At the r²SCAN + a Boltzmann size-effect model level, NbS (P-6m2) ((0001) top surface, current in that plane and perpendicular to [11-20], single crystal with fully diffuse surfaces) (remark: not checked against measurements; its bulk resistivity comes from a calculation that missed its lab check) shows a thin-film resistivity at 295 K (5 nm thick) of 34.5 μΩ cm, a thin-film resistivity at 295 K (10 nm thick) of 28.7 μΩ cm and a thin-film resistivity at 295 K (20 nm thick) of 25.8 μΩ cm.

At the optB88-vdW//rev-vdW-DF2 level, the reaction TaNI2* → TaNI* + I* on N-terminated ε-TaN(10-11) (remark: the same calculation in rev-vdW-DF2 missed its lab check; an earlier saddle may be higher) shows an activation barrier from the adsorbed reactant of 0.09 eV.

At the HSE06 ΔSCF level, an Al atom (bonded to 1 H at 1.62 Å, 3 O at 1.77 to 2.10 Å and 1 Si at 2.43 Å; bonded to the added H; 2.1 Å into the amorphous Al2O3 from the interface) at an O vacancy with added H (charge -1; 1.2 Å into the amorphous Al2O3 from the interface) in a stack of a-Al2O3 on a-SiO2 (remark: atoms' shifts narrowly missed their lab check; one small model of the interface; atoms move off their sites; the frozen core made Al's shifts 12% off in test molecules) shows a core-level Al 2p binding-energy shift (relative to the same atom without the defect) of -1.04 eV.

At the r²SCAN level, Zr2NiAs2 (P63/mmc) (r2SCAN structure) shows a ballistic conductance per area (across the (0001) plane) of 0.163 ×10¹⁵ S/m², a ballistic conductance per area (across the (10-10) plane) of 0.163 ×10¹⁵ S/m², a ballistic conductance per area (across the (11-20) plane) of 0.160 ×10¹⁵ S/m² and a ballistic conductance per area (across the (10-11) plane) of 0.164 ×10¹⁵ S/m².

At the HISS level, a Ga dangling bond (backed by three N) with added O near the interface of SiO2 on the polar faces of GaN (0.6 Å from the SiO2/Ga-face GaN(0001) interface (interface 1), on the GaN side) (remark: one site in one model; the site was built around H, so may be tight; a lower structure may be missing; the passivant also bonds to other atoms; not checked against measurements) shows a passivation reaction energy (negative if exothermic) exchanging atoms with O2 molecules (Fermi level at mid-gap of GaN) of -0.76 eV and a passivation reaction energy (negative if exothermic) from H2O, releasing H2 (Fermi level at mid-gap of GaN) of 2.00 eV.

At the r²SCAN level, the Si vacancy on Hf/Si-terminated CuAl2-type Hf2Si(101) (ideal cut, lowest-energy termination) (remark: not checked against measurements; uses lower magnetic states in which it wasn't relaxed; this ideal face wouldn't be stable in equilibrium) shows a Vineyard attempt frequency (across [-1-11]) of 36 THz and a magnitude of the saddle's imaginary frequency (across [-1-11]) of 2.8 THz.

According to B2GP-PLYP-D3(BJ)//ωB97X-D3(BJ), the gas-phase dissociative ionization e⁻ + PbI4 → PbI3⁺ (rearranged) + I + 2 e⁻ (remark: not checked against measurements) has a thermochemical threshold energy at 0 K of 9.30 eV.

At the LDA level, wurtzite Al0.83Sc0.17N doped with 50% Ga on the cation sites (cell and ions relaxed to zero stress, single Ga24Al16Sc8N48 SQS cell) shows a static permittivity perpendicular to c (at fixed strain) of 9.80 and a static permittivity along c (at fixed strain) of 11.53.